First-principles data

An O atom (bonded to 1 Ga and 2 Zn; to 1 In, 1 Ga and 1 Zn without the defect; 2.76 Å from the defect) at interstitial H (charge -1; as H on metal; nearest metals Zn at 1.7 Å, In at 1.9 Å, Zn at 2.6 Å, In at 3.2 Å and In at 3.3 Å) in amorphous In-Ga-Zn-O (In:Ga:Zn = 5:1:3) was studied in LAK on r²SCAN geometries (remark: such values missed their lab check; a learned potential made the glass; usually not the lowest form at this charge; includes a lasting rearrangement of the glass), where its C_Q(¹⁷O) equals 4.20 MHz.
The hafnium-oxygen pair (Hf_Si–O_i) in beta-Si3N4 (charge -1, spin 1/2, about C1 symmetry, nucleus: Si with 4 N at 1.76 to 1.85 Å and 1 O at 1.79 Å, 1.79 Å from the atom with the most spin) was studied in HSE06 (remark: this charge is never the stable one; the isotropic part lacks core polarization), where its isotropic hyperfine constant a(²⁹Si) equals 28.0 MHz and its A_dip(²⁹Si) (A∥ = A_iso + 2A_dip) equals -1.19 MHz.
Within HSE06, a V_N–H pair near the Si3N4/GaN heterointerface on the polar faces (1.4 Å into the GaN from its (0001) gallium-face interface with Si3N4 (interface 1)) (remark: one site in one model; the passivant doesn't stay bonded at the defect; its depth differs with its charge) is found to have an integrated spin density in charge state +4 of 0.00 Bohr magnetons, a closest-neighbor bond length of the H atom, to N, charge state +4 of 1.029 Å and an IAO-based partial atomic charge on H at total charge +4 of 0.32 e.
Within HSE06, the vacancy-hydrogen pair (v_O–H_i) in low quartz (SiO2) (μ_tot(q = +1) = 0 μB, μ_tot(q = 0) = 1 μB) (remark: one charge is never the lowest (negative U); one vibration describes it poorly; from an extrapolated curve; such values missed their lab check) is found to have a Huang–Rhys factor for lattice relaxation after the charge-state change +1 → 0, evaluated in charge state 0 of 180.
The zinc-hydrogen pair (Zn_Ga–H_i) in GaN (lowest-energy configuration for each charge state) was studied in r2SCAN (remark: not checked against measurements), where its lowest principal value of the force dipole tensor at defect charge q = 0 (positive when it dilates the crystal) equals 7.0 eV, its second-largest principal component of the elastic dipole tensor for charge state 0 (positive if the defect expands the lattice) equals 7.0 eV and its P1 in the 0 charge state (elastic dipole principal values ordered P1 ≥ P2 ≥ P3, positive for dilatation of the crystal) equals 11.0 eV.
the reaction Ni(CH2CHCH2)(Cp)* → Ni(CH2CHCH2)* + (Cp)* on Al/Ni-terminated NiAl(110) precovered with 4.3 C2H5 per nm² (supercell area of 0.94 nm²) was studied in optB88-vdW//rev-vdW-DF2 (remark: the same calculation in rev-vdW-DF2 missed its lab check on clean surfaces' barriers; the layer rearranges into a higher form than its reference, and a lower one may exist; a lower path, on which other bonds change too, may exist; a lower path may have been missed; only an estimate, as no saddle converged), where its ETS − EIS, with the adsorbed reactant as initial state equals 2.58 eV and its apparent activation barrier, referenced to the gas-phase reactant equals 2.14 eV.
Within r²SCAN molecular dynamics, one impact of a neutral 35 eV Ar atom on Mo(110), with half a layer of O in threefold hollows (2×1) (incident along the normal, aimed at a point 0.1 Å from the highest Mo atom, on a line that passes 1.77 Å from O 1.1 Å above the top and 1.78 Å from O 1.1 Å above the top, slab at 0 K, depths below the host's highest atom, negative above it) (remark: one trajectory, not a mean) is found to have a distance from the projectile to the nearest atom at 1 fs of 3.55 Å, a distance from the projectile to the nearest atom at 6 fs of 3.00 Å, a distance from the projectile to the nearest atom at 11 fs of 2.51 Å, a distance from the projectile to the nearest atom at 16 fs of 2.14 Å, a distance from the projectile to the nearest atom at 22.4 fs of 1.59 Å and a distance from the projectile to the nearest atom at 24.7 fs of 1.48 Å.
A surface Hf atom (bonded to 5 F and 2 O, and to Cl of the adsorbate; 1.0 Å below the adsorbate-free surface's top heavy atom) beside intact adsorbed TaCl5 on fluorinated monoclinic HfO2(-111), with 18.3 F per nm² (coverage 0.76 per nm²) was studied in HSE06 ΔSCF on r²SCAN+rVV10 geometries (remark: its lab check passed, but had no case like this; the surface is metastable, as it has a lower form; partly dissociated, with a bond stretched by over 18%; a bond of the surface opens; less sure, as electrons probably drifted into a level that the hole pulls down; less sure for a transition metal in a compound), where its Hf 4f7/2 chemical shift referenced to the substrate's own Hf 4f7/2 line equals 2.01 eV.
Within r2SCAN, an ordered alloy with Rh on 1 of 16 Ru sites in Ru in P63/mmc (neutral Ru15Rh cell of symmetry P-6m2, in tension along [0001], other stresses relaxed) is found to have a true tensile stress at 1% strain of 5.69 GPa, a true tensile stress at 2.5% strain of 13.7 GPa, a true tensile stress at 5% strain of 25.7 GPa, a true tensile stress at 7.5% strain of 35.7 GPa, a true tensile stress at 8.8% strain of 39.5 GPa and a true tensile stress at 10% strain of 40.7 GPa.
An O atom (bonded to 4 In; 3.92 Å from the defect) at an O vacancy with one H 2.1 Å away (charge -1; as H on metal; the missing O was bonded to 3 In; the metals nearest to the vacant site are In at 1.6 Å, In at 1.8 Å, In at 2.1 Å, In at 3.6 Å and In at 3.8 Å) in In2O3 (amorphous) was studied in r2SCAN (remark: not checked against measurements; a learned potential made the glass; it may ionize in a larger cell; metals trap two of the electrons, and in HSE06 such forms are almost never as stable as charge +1; without the cell's charged background, about 0.2 eV higher per unit of positive charge; with the core hole its sign may differ), where its initial-state ΔBE(O 1s) vs. the O mean in the defect-free film equals 0.47 eV and its change in the atom's initial-state O 1s binding energy on introducing the defect equals 0.03 eV.
Within optB88-vdW//rev-vdW-DF2, the reaction CHCNH2* → CHCNH* + H* on Co/Si-terminated CoSi2(110) (remark: the same calculation in rev-vdW-DF2 missed its lab check) is found to have an ETS − EIS, with the adsorbed reactant as initial state of 1.39 eV and an apparent activation barrier, referenced to the gas-phase reactant of -1.46 eV.
a vacant O site near the interface between SiO2 and relaxed Si0.25Ge0.75(001) (site in the amorphous SiO2 film, 3.1 Å off interface 1, CN = 2 (Si)) was studied in HISS (remark: one site in one model; shallow levels aren't counted), where its lowest-energy charge state over the entire Si0.25Ge0.75 bandgap equals 0.00 e.
the reaction TiF4(g) + 7/2 SiCl4(g) + 15/2 H2(g) → TiSi2(s) + SiHF3(g) + 1/2 SiF2(g) + 14 HCl(g) was studied in CCSD(T) with measured sublimation enthalpies and rev-vdW-DF2's formation energy of the solid, where its ΔH_298K for the reaction equals 9.13 eV.
Within r2SCAN, an O atom (bonded to 3 In and 1 Ga; 3.50 Å from the defect) at an O vacancy holding two H (charge 0; as two H on metals; the missing O was bonded to 2 Ga and 1 Zn; nearest metals Ga at 1.6 Å, Ga at 2.1 Å, Zn at 2.1 Å, Ga at 3.2 Å and In at 3.5 Å) in amorphous In-Ga-Zn oxide (In:Ga:Zn = 10:1:1) (remark: such values missed their lab check; a learned potential made the glass; includes a lasting rearrangement of the glass) is found to have a C_Q(¹⁷O) of -2.70 MHz and a quadrupole asymmetry parameter η of 0.14.
Within RPBE+D4, Al substituting for Si at the coincidence interface of Pnma NiSi(010) with two sheets of graphene (one solute atom per 1.13 nm², matched at 4:21 surface cells, rotated by 12.6°, graphene strained by 2.4% and 1%) (remark: not checked against measurements; an idealized interface, with no sites tried inside the graphene) is found to have a segregation energy at the most stable site, relative to a substitutional site in bulk NiSi (negative = favorable segregation) of -0.46 eV.
Iron replacing boron in TaB2 in P6/mmm was studied in PBEsol on r²SCAN geometries (remark: not checked against measurements), where its solution energy of Fe relative to bulk Fe and bulk B equals 0.14 eV.